First-principles data

triclinic intermetallic BaGa (P-1) by r2SCAN meta-GGA → density of states N(E) averaged over approximately E$_F$ ± 0.2 eV 0.584 states/eV per atom, arithmetic mean of the Voigt and Reuss shear moduli 14.19 GPa, polycrystalline Young's modulus (Hill) 35.91 GPa, VRH Poisson's ratio 0.265, longitudinal wave speed c$_L$ in a polycrystal 2.941 km/s, transverse acoustic velocity v$_T$ in polycrystalline form 1.663 km/s